Computed values

gaseous ScEt3⁻, doublet, rearranged, anion of: triethylscandium by ωB97X-D3(BJ) → Hirshfeld charge on the Sc atom 0.13 e, Hirshfeld spin population on the Sc atom 0.89
diamond-cubic germanium (space group Fd-3m), Zn interstitial defect (Zn_i), at the measured lattice, charge +1, spin 1/2, about Td symmetry, nucleus: Ge with 4 Ge at 2.45 to 2.51 Å and 1 Zn at 2.57 Å, 2.57 Å from the atom with the most spin, mean of 4 alike by HSE06 hybrid DFT (remark: probably depends on the cell's size) → net spin on the atom (in its Voronoi cell) 0.018 electrons, net s spin on the atom (in its PAW sphere) 0.008 electrons, net p spin on the atom (in its PAW sphere) -0.005 electrons, net d spin on the atom (in its PAW sphere) 0.008 electrons
HfC (space group Fm-3m), F migration by the interstitial mechanism, at rest F takes a site of C and pushes that atom out by r2SCAN meta-GGA (remark: not checked against measurements; reaching this path from the most stable site may cost more) → migration barrier for diffusion in three dimensions (without zero-point energy) 2.75 eV, migration barrier for diffusion in three dimensions (with zero-point energy) 2.77 eV
GeH4 adsorbed on the clean La2O3(0001) surface of the hexagonal phase, adsorbed as the whole molecule, 0.83 per square nanometre by ωB97M-V//r²SCAN+rVV10 (remark: not checked against measurements) → adsorption energy (negative if bound) -0.33 eV